DFT results

With LDA on r2SCAN+rVV10 geometries, we obtain for Be replacing Zn at the 180° (21-30) DW in wurtzite-phase ZnO (IDB*-type boundary kinked every 2½ cells, advancing by displacement of its kinks, defect in the 0 charge state, 89 Å² of wall per defect) (remark: not checked against measurements) a domain-wall binding energy of the defect (positive = bound) of 0.096 eV and an abs(E$_{domain}$ 1 − E$_{domain}$ 2) of the defect of 0.001 eV. Calculations on W in place of Ti at the 180° domain wall on (100) in tetragonal BaTiO3 (with a and b clamped to SrTiO3, charge +2, defect at (0.5, 0.5, 0.5) of the non-polar parent's cell, one defect per 65 Å² of wall) with r2SCAN on r2SCAN+rVV10 geometries (remark: not checked against measurements; uncorrected for its images' field, which can attract the wall) yield a domain-wall binding energy of the defect (positive = bound) of 0.002 eV and an abs(E$_{domain}$ 1 − E$_{domain}$ 2) of the defect of 0.000 eV. With HSE06 on r2SCAN+rVV10 geometries, we obtain for Zr in place of Hf at the head-to-tail 90° domain wall on (011) in polar orthorhombic (Pca21) HfO2 (a twin that exchanges b and c, by the operation (a,c,b), charge 0, defect at (0, 0, 0) of the non-polar parent's cell, one defect per 74 Å² of wall) (remark: not checked against measurements) a domain-wall binding energy of the defect (positive = bound) of -0.001 eV and an abs(E$_{domain}$ 1 − E$_{domain}$ 2) of the defect of 0.002 eV. With r2SCAN+rVV10, we obtain for a vacancy on the O sublattice at the 180° ferroelectric domain wall on (010) in polar orthorhombic (Pca2₁) HfO$_{2}$ (with the tetragonal pattern kept and the polar layers in register, at -1% biaxial strain across the polar axis, charge +2, defect at (0.25, 0.75, 0.25) of the non-polar parent's cell, 3-fold O site, one defect per 53 Å² of wall) (remark: not checked against measurements; the wall slides freely from some places; the wall is held partway through a step, so it depends on the defects' spacing; uncorrected for its images' field, which can attract the wall) a domain-wall binding energy of the defect (positive = bound) of 0.663 eV. Calculations on niobium on the tantalum sublattice at the 180-degree (11-20) domain wall in R3c-phase LiTaO$_{3}$ (Y-wall, charge state 0, defect site (0, 0, 0) in rhombohedral coordinates of the non-polar reference structure, 81 Å² wall area per defect) with PBEsol on r2SCAN+rVV10 geometries (remark: not checked against measurements) yield a domain-wall binding energy of the defect (positive = bound) of -0.007 eV and an abs(E$_{domain}$ 1 − E$_{domain}$ 2) of the defect of 0.001 eV. With PBEsol on r2SCAN+rVV10 geometries, we obtain for Sc in place of Ti at the head-to-tail 90° domain wall on (101) in tetragonal PbTiO3 (charge -1, defect at (0.5, 0.5, 0.5) of the non-polar parent's cell, one defect per 89 Å² of wall) (remark: not checked against measurements; the periodic cell distorts the wall's potential step; uncorrected for its images' field, which can attract the wall) a domain-wall binding energy of the defect (positive = bound) of 0.118 eV and an abs(E$_{domain}$ 1 − E$_{domain}$ 2) of the defect of 0.000 eV. With r2SCAN on r2SCAN+rVV10 geometries, we obtain for 180° domain wall on (100) in ferroelectric orthorhombic Pca2_1 Hf$_{0.5}$Zr$_{0.5}$O$_{2}$ with Zr substituted for Hf at the wall (with the tetragonal pattern reversed and the polar layers in register, cations ordered in planes that alternate along c, charge 0, defect at (0, 0, 0) of the non-polar parent's cell, one defect per 51 Å² of wall) (remark: not checked against measurements) a domain-wall binding energy of the defect (positive = bound) of 0.034 eV and an abs(E$_{domain}$ 1 − E$_{domain}$ 2) of the defect of 0.000 eV. With r2SCAN+rVV10, we obtain for 180° domain wall on (110) in ferroelectric orthorhombic Pca2_1 Hf$_{0.5}$Zr$_{0.5}$O$_{2}$ with Y substituted for Hf at the wall (with the tetragonal pattern reversed and the polar layers in register, cations ordered in planes that alternate along c, charge -1, defect at (0.5, 0.5, 0) of the non-polar parent's cell, one defect per 74 Å² of wall) (remark: not checked against measurements; uncorrected for its images' field, which can attract the wall) a domain-wall binding energy of the defect (positive = bound) of 0.107 eV and an abs(E$_{domain}$ 1 − E$_{domain}$ 2) of the defect of 0.000 eV. Calculations on 180° domain wall on (010) in ferroelectric orthorhombic Pca2_1 Hf$_{0.5}$Zr$_{0.5}$O$_{2}$ with Al substituted for Hf at the wall (with the tetragonal pattern reversed and the polar layers in register, which is locally Pbca, cations ordered in planes that alternate along c, at +1% biaxial strain across the polar axis, charge -1, defect at (0, 0, 0) of the non-polar parent's cell, one defect per 53 Å² of wall) with LDA on r2SCAN+rVV10 geometries (remark: not checked against measurements; uncorrected for its images' field, which can attract the wall) yield a domain-wall binding energy of the defect (positive = bound) of 0.001 eV and an abs(E$_{domain}$ 1 − E$_{domain}$ 2) of the defect of 0.000 eV. With LDA on r2SCAN+rVV10 geometries, we obtain for 180° domain wall on (110) in ferroelectric orthorhombic Pca2_1 HfO$_{2}$ with Al substituted for Hf at the wall (with the tetragonal pattern reversed and the polar layers in register, charge -1, defect at (0, 0, 0) of the non-polar parent's cell, one defect per 73 Å² of wall) (remark: not checked against measurements; uncorrected for its images' field, which can attract the wall) a domain-wall binding energy of the defect (positive = bound) of 0.087 eV and an abs(E$_{domain}$ 1 − E$_{domain}$ 2) of the defect of 0.001 eV. With r2SCAN+rVV10, we obtain for a N-site vacancy defect within a 180° ferroelectric domain wall lying in the (21-30) plane of wurtzite AlN (IDB* kinked at intervals of 2½ cells, wall step carried by those kinks, -2% equibiaxial strain normal to P, charge +1, areal defect density on the wall of 1 per 81 Å²) (remark: not checked against measurements; uncorrected for its images' field, which can attract the wall) a domain-wall binding energy of the defect (positive = bound) of 0.283 eV and an abs(E$_{domain}$ 1 − E$_{domain}$ 2) of the defect of 0.000 eV. Calculations on Y on the Zr sublattice paired with a missing O atom at the 180° ferroelectric domain wall on (010) in polar orthorhombic (Pca2₁) ZrO$_{2}$ (with tetragonal displacements inverted across the wall and no slip of the polar layers, giving local Pbca order, defect associate of charge +1 occupying (0, 0, 0) and (0.25, -0.25, -0.25) in reduced coordinates of the nonpolar parent, 3-fold coordinated oxygen site, 54 Å² of wall per associate) with r2SCAN+rVV10 (remark: not checked against measurements; the defect partly reverses its neighbours; the defect changes its form as the wall passes; a layer can be half reversed, so the wall's places are only nominal; uncorrected for its images' field, which can attract the wall) yield a domain-wall binding energy of the defect (positive = bound) of -0.061 eV. With r2SCAN+rVV10, we obtain for tetragonal PbTiO$_{3}$:Mg (Mg_Ti at a head-to-tail 90° DW, wall plane (101)) (charge state -2, defect at fractional coordinates (0.5, 0.5, 0.5) of the nonpolar parent cell, one defect per 89 Å² of domain wall) (remark: not checked against measurements; the periodic cell distorts the wall's potential step; uncorrected for its images' field, which can attract the wall) a domain-wall binding energy of the defect (positive = bound) of 0.155 eV and an abs(E$_{domain}$ 1 − E$_{domain}$ 2) of the defect of 0.001 eV. With r2SCAN+rVV10, we obtain for Ce in place of Hf at the 180° domain wall on (100) in polar orthorhombic (Pca21) Hf0.5Zr0.5O2 (with the tetragonal pattern reversed and the polar layers in register, cations ordered in planes that alternate along c, charge 0, defect at (0, 0, 0) of the non-polar parent's cell, one defect per 51 Å² of wall) (remark: not checked against measurements; the wall slides freely from some places) a domain-wall binding energy of the defect (positive = bound) of 0.254 eV. Calculations on Gd in place of Al at the 180° domain wall on (11-20) in wurtzite AlN (the armchair inversion boundary, charge 0, one defect per 107 Å² of wall) with PBEsol on r2SCAN+rVV10 geometries (remark: not checked against measurements) yield a domain-wall binding energy of the defect (positive = bound) of 0.029 eV and an abs(E$_{domain}$ 1 − E$_{domain}$ 2) of the defect of 0.000 eV. Calculations on Ce in place of Al at the 180° domain wall on (10-10) in wurtzite AlN (the zigzag inversion boundary IDB*, charge +1, one defect per 93 Å² of wall) with HSE06 on r2SCAN+rVV10 geometries (remark: not checked against measurements; uncorrected for its images' field, which can attract the wall) yield a domain-wall binding energy of the defect (positive = bound) of 0.060 eV and an abs(E$_{domain}$ 1 − E$_{domain}$ 2) of the defect of 0.001 eV. With HSE06 on r2SCAN+rVV10 geometries, we obtain for an Sc_Ga–O_N complex at the 180° domain wall lying in the (10-10) plane of wurtzite GaN (zigzag IDB*, q = +1, defect sites (0.333, 0.667, 0) and (0.333, 0.667, -0.5) in the nonpolar parent cell, 1 defect per 99 Å²) (remark: not checked against measurements; uncorrected for its images' field, which can attract the wall) a domain-wall binding energy of the defect (positive = bound) of -0.018 eV and an abs(E$_{domain}$ 1 − E$_{domain}$ 2) of the defect of 0.298 eV. Calculations on Cr in place of Al at the 180° domain wall on (11-20) in wurtzite AlN (the armchair inversion boundary, charge 0, one defect per 107 Å² of wall) with LDA on r2SCAN+rVV10 geometries (remark: not checked against measurements; one structure has almost no gap) yield a domain-wall binding energy of the defect (positive = bound) of 0.236 eV and an abs(E$_{domain}$ 1 − E$_{domain}$ 2) of the defect of 0.001 eV. Calculations on B in place of Ga paired with Sc in place of Ga at the 180° domain wall on (10-10) in wurtzite GaN (the zigzag inversion boundary IDB*, charge 0, defect at (0.333, 0.667, 0) and (-0.333, 0.333, -0.5) of the non-polar parent's cell, one defect per 99 Å² of wall) with HSE06 on r2SCAN+rVV10 geometries (remark: not checked against measurements) yield a domain-wall binding energy of the defect (positive = bound) of 0.200 eV and an abs(E$_{domain}$ 1 − E$_{domain}$ 2) of the defect of 0.076 eV. Calculations on a complex of one Hf-site La dopant and one O vacancy at the (011)-oriented head-to-tail 90° domain wall of polar orthorhombic HfO$_{2}$ (Pca21) (a twin that exchanges b and c, by the operation (a,c,b), charge +1, defect at (0.5, 0, 0.5) and (0.25, -0.25, 0.75) of the non-polar parent's cell, 3-fold O site, one defect per 74 Å² of wall) with r2SCAN+rVV10 (remark: not checked against measurements; the periodic cell distorts the wall's potential step; the wall slides freely from some places; uncorrected for its images' field, which can attract the wall) yield a domain-wall binding energy of the defect (positive = bound) of 0.896 eV. With r2SCAN+rVV10, we obtain for indium on the lithium sublattice at the 180-degree (11-20) domain wall in R3c-phase LiNbO$_{3}$ (Y-wall, charge state +2, defect site (0.25, 0.25, 0.25) in rhombohedral coordinates of the non-polar reference structure, 82 Å² wall area per defect) (remark: not checked against measurements; uncorrected for its images' field, which can attract the wall) a domain-wall binding energy of the defect (positive = bound) of 0.009 eV and an abs(E$_{domain}$ 1 − E$_{domain}$ 2) of the defect of 0.000 eV. Calculations on Mg in place of Al paired with a vacancy of N at the 180° domain wall on (10-10) in wurtzite AlN (the zigzag inversion boundary IDB*, charge +2, defect at (0.333, 0.667, 0) and (0.333, 0.667, -0.5) of the non-polar parent's cell, one defect per 93 Å² of wall) with r2SCAN on r2SCAN+rVV10 geometries (remark: not checked against measurements; uncorrected for its images' field, which can attract the wall) yield a domain-wall binding energy of the defect (positive = bound) of 0.465 eV and an abs(E$_{domain}$ 1 − E$_{domain}$ 2) of the defect of 0.264 eV. Calculations on two Sc atoms substituting for Ga, paired, at the 180° domain wall on (10-10) in wurtzite GaN (zigzag IDB*, q = 0, defect sites (0.333, 0.667, 0) and (-0.667, -0.333, 0) in the nonpolar parent cell, 1 defect per 99 Å²) with LDA on r2SCAN+rVV10 geometries (remark: not checked against measurements) yield a domain-wall binding energy of the defect (positive = bound) of 0.132 eV and an abs(E$_{domain}$ 1 − E$_{domain}$ 2) of the defect of 0.001 eV. Calculations on Si in place of Al paired with C in place of N at the 180° domain wall on (21-30) in wurtzite AlN (an IDB* with a kink every 2½ cells, whose step moves those kinks, charge 0, defect at (0.333, 0.667, 0) and (0.333, 0.667, -0.5) of the non-polar parent's cell, one defect per 82 Å² of wall) with r2SCAN+rVV10 (remark: not checked against measurements) yield a domain-wall binding energy of the defect (positive = bound) of 0.107 eV and an abs(E$_{domain}$ 1 − E$_{domain}$ 2) of the defect of 0.760 eV. With PBEsol on r2SCAN+rVV10 geometries, we obtain for Al replacing Zn at the 180° (10-10) DW in wurtzite-phase ZnO (inversion boundary IDB* with zigzag structure, defect with q = +1, periodic wall area 201 Å² per defect) (remark: not checked against measurements; uncorrected for its images' field, which can attract the wall) a domain-wall binding energy of the defect (positive = bound) of 0.113 eV and an abs(E$_{domain}$ 1 − E$_{domain}$ 2) of the defect of 0.003 eV. Calculations on 180° domain wall on (010) in ferroelectric orthorhombic Pca2_1 Hf$_{0.5}$Zr$_{0.5}$O$_{2}$ with Te substituted for Hf at the wall (Pbca-like wall with tetragonal mode reversed and polar layers in registry, layered cation order along c, q = 0, defect at (0, 0, 0) in the nonpolar parent cell, one defect per 53 Å² of wall) with r2SCAN+rVV10 (remark: not checked against measurements) yield a domain-wall binding energy of the defect (positive = bound) of 0.029 eV and an abs(E$_{domain}$ 1 − E$_{domain}$ 2) of the defect of 0.000 eV. Calculations on Zn in place of Ga at the 180° domain wall on (10-10) in wurtzite GaN (the zigzag inversion boundary IDB*, charge -1, one defect per 99 Å² of wall) with r2SCAN on r2SCAN+rVV10 geometries (remark: not checked against measurements; uncorrected for its images' field, which can attract the wall) yield a domain-wall binding energy of the defect (positive = bound) of 0.061 eV and an abs(E$_{domain}$ 1 − E$_{domain}$ 2) of the defect of 0.000 eV. Calculations on hafnium on the niobium sublattice at the 180-degree (11-20) domain wall in R3c-phase LiNbO$_{3}$ (Y-wall, charge state -1, defect site (0.5, 0.5, 0.5) in rhombohedral coordinates of the non-polar reference structure, 82 Å² wall area per defect) with r2SCAN+rVV10 (remark: not checked against measurements; uncorrected for its images' field, which can attract the wall) yield a domain-wall binding energy of the defect (positive = bound) of 0.117 eV and an abs(E$_{domain}$ 1 − E$_{domain}$ 2) of the defect of 0.001 eV. Calculations on Sc in place of Al paired with Sc in place of Al at the 180° domain wall on (21-30) in wurtzite AlN (an IDB* with a kink every 2½ cells, whose step moves those kinks, charge 0, defect at (0.333, 0.667, 0) and (-0.667, -0.333, 0) of the non-polar parent's cell, one defect per 82 Å² of wall) with PBEsol on r2SCAN+rVV10 geometries (remark: not checked against measurements) yield a domain-wall binding energy of the defect (positive = bound) of 0.065 eV and an abs(E$_{domain}$ 1 − E$_{domain}$ 2) of the defect of 0.000 eV. Calculations on Ge in place of Al at the 180° domain wall on (11-20) in wurtzite AlN (the armchair inversion boundary, charge +1, one defect per 107 Å² of wall) with HSE06 on r2SCAN+rVV10 geometries (remark: not checked against measurements; uncorrected for its images' field, which can attract the wall) yield a domain-wall binding energy of the defect (positive = bound) of -0.008 eV and an abs(E$_{domain}$ 1 − E$_{domain}$ 2) of the defect of 0.000 eV. With PBEsol on r2SCAN+rVV10 geometries, we obtain for Mg in place of Zn at the 180° domain wall on (11-20) in wurtzite ZnO (the armchair inversion boundary, charge 0, one defect per 116 Å² of wall) (remark: not checked against measurements) a domain-wall binding energy of the defect (positive = bound) of 0.009 eV and an abs(E$_{domain}$ 1 − E$_{domain}$ 2) of the defect of 0.000 eV. With PBEsol on r2SCAN+rVV10 geometries, we obtain for a proton bound to O at the head-to-tail 90° domain wall on (011) in polar orthorhombic (Pca21) HfO2 (a twin that exchanges b and c, by the operation (a,c,b), charge +1, defect at (0.25, 0.75, 0.75) of the non-polar parent's cell, 3-fold O site, one defect per 74 Å² of wall) (remark: not checked against measurements; the periodic cell distorts the wall's potential step; the wall slides freely from some places; the wall is held partway through a step, so it depends on the defects' spacing; uncorrected for its images' field, which can attract the wall) a domain-wall binding energy of the defect (positive = bound) of 0.299 eV.